Simulation summary

lithium magnesium vanadium fluoride (LiMgVF$_6$) in P4$_2$nm, tetragonal, element: Li | r2SCAN+U | calculated band gap after complete Li removal: 1.35 eV
lithium manganese vanadium fluoride (LiMnVF$_6$) in P4$_2$nm, tetragonal | r2SCAN+U | calculated band gap after complete Li removal: 1.30 eV
intermetallic LiSc$_2$Ga in Fm$\bar{3}$m, cubic, element: Li | r²SCAN | calculated band gap after complete Li removal: 0.00 eV
CoLiP$_3$O$_9$ in P1, triclinic, element: Li | r2SCAN+U | calculated band gap after complete Li removal: 0.10 eV